Calculations on Cl2 In1 Na1 in #8 with r²SCAN+rVV10 yield an incompressibility of 17 GPa.

With r²SCAN, we obtain for Au15 Cu30 K8 Na6 in #123 (wavelength: 633, thickness: 10) an a* (redness/greenness) of -1, a CIE 1976 colour parameter b* of -12, a chroma √(a*² + b*²) of 12, a solar absorptivity of a planar surface of 45 %, a luminous transmittance in daylight (10 nm film) of 37 % and a hyperbolic bandwidth of 0.00 eV.

With r²SCAN+DMFT at 600 K with no U on the anions, we obtain for Nb2 O6 Ti1 in #150 a ∫σ_DMFT(ω)dω/∫σ_band(ω)dω for ħω below 0.5 eV of 82 %, a visible light transmittance of a 10 nm metal film (DMFT) of 89 %, a share of incident solar energy absorbed by a flat surface in DMFT of 66 %, an absorption coefficient at a wavelength of 5000 nm from dynamical mean-field theory of 23.3 per μm, a reflectivity at 5000 nm (DMFT) of 82 % and an Eg from paramagnetic DMFT optics of 0.0 eV.

With r²SCAN+U, we obtain for C2 Co1 Mg1 O6 in #148 a formation enthalpy of -1.9 eV/atom.